{"formula": "HfZr3Ti3Al", "sg": "P3m1", "xc": "r2SCAN", "density of states within about 0.4 eV of the Fermi energy [states/eV per atom]": 0.947}
{"formula": "Nb2AlSn3", "sg": "Fdd2", "xc": "r2SCAN+rVV10", "density of states within about 0.4 eV of the Fermi energy [states/eV per atom]": 0.465}
{"formula": "WMoCo8Al2", "sg": "P3m1", "xc": "HSE06", "density of states within about 0.4 eV of the Fermi energy [states/eV per atom]": 0.368, "spin polarization near the Fermi level [%]": -4.94, "highest spin magnetic moment among all atomic sites [Bohr magnetons]": 2.152}
{"formula": "BaCrV2O8", "sg": "P-3m1", "xc": "AM05", "density of states within about 0.4 eV of the Fermi energy [states/eV per atom]": 0.273, "spin polarization near the Fermi level [%]": 99.88, "highest spin magnetic moment among all atomic sites [Bohr magnetons]": 1.780}
{"formula": "NiSeS", "sg": "P2_13", "xc": "BEEF-vdW", "density of states within about 0.4 eV of the Fermi energy [states/eV per atom]": 0.715}
{"formula": "Hf3NbO8", "sg": "Cmmm", "case": "under uniaxial strain of +2% in the [001] direction", "xc": "PBEsol", "remark": "doubtful: a missing or small moment may come from starting with too little spin, or none", "density of states within about 0.4 eV of the Fermi energy [states/eV per atom]": 0.398}
{"formula": "La2PdAuAg4", "sg": "P1", "xc": "r2SCAN", "density of states within about 0.4 eV of the Fermi energy [states/eV per atom]": 0.368}
{"formula": "Hf2NiCu3AlGa", "sg": "P3m1", "xc": "SCAN", "density of states within about 0.4 eV of the Fermi energy [states/eV per atom]": 0.394}
{"formula": "Sr4Ni3PtIn4", "sg": "Pm", "xc": "LDA", "density of states within about 0.4 eV of the Fermi energy [states/eV per atom]": 0.646}
{"formula": "TiMoGe", "sg": "Pnma", "case": "+2% uniaxial strain along [010], other dimensions held", "xc": "PBEsol", "density of states within about 0.4 eV of the Fermi energy [states/eV per atom]": 0.557, "E_strained − E_unstrained [meV/atom]": 4.412, "applied uniaxial stress (σ > 0 for tension) [GPa]": 4.755}
{"formula": "SrMoO3", "sg": "Imma", "case": "-1.6% biaxial strain in the (001) plane", "xc": "PBEsol", "density of states within about 0.4 eV of the Fermi energy [states/eV per atom]": 0.369, "E_strained − E_unstrained [meV/atom]": 5.713, "avg. in-plane stress (+ = tension) [GPa]": -4.724}
{"formula": "Ta2Cr2AlC3", "sg": "P6_3/mmc", "case": "(0001) biaxial strain, ε = +1%", "xc": "MGGAC", "density of states within about 0.4 eV of the Fermi energy [states/eV per atom]": 0.235, "spin polarization near the Fermi level [%]": -14.90, "highest spin magnetic moment among all atomic sites [Bohr magnetons]": 1.939}
{"formula": "Mo2Ru7Co3", "sg": "Pm", "case": "under +4.5% shear between [100] and [010]", "xc": "r2SCAN", "density of states within about 0.4 eV of the Fermi energy [states/eV per atom]": 0.894, "spin polarization near the Fermi level [%]": -9.26, "highest spin magnetic moment among all atomic sites [Bohr magnetons]": 1.606, "E_strained − E_unstrained [meV/atom]": 12.07, "shearing stress [GPa]": 6.440}
{"formula": "MgAgZn2Se4", "sg": "Fmm2", "xc": "rVV10", "density of states within about 0.4 eV of the Fermi energy [states/eV per atom]": 0.501}
{"formula": "Ti2S2TeSe", "sg": "Pmc2_1", "xc": "r2SCAN+D3(BJ)", "density of states within about 0.4 eV of the Fermi energy [states/eV per atom]": 0.333}
{"formula": "Pd8SbP2", "sg": "C2/m", "case": "(100) biaxial strain, ε = -1.5%", "xc": "BEEF-vdW", "density of states within about 0.4 eV of the Fermi energy [states/eV per atom]": 0.378}